Computed values

| Crystal | Space group | Case | Method | Remark | Result |
|---|---|---|---|---|---|
| HfSTe | P3m1 | tellurium-site bismuth, 1 of 9 replaced | DFT (LDA) | doubtful: it includes the strain energy of another functional's geometry | ΔE_sub 1.31 eV |
| Be3Ni | I4/mmm | neutral H interstitial, 36-atom cell | DFT-PBEsol | - | maximum host-atom displacement Δr_max 0.073 Å |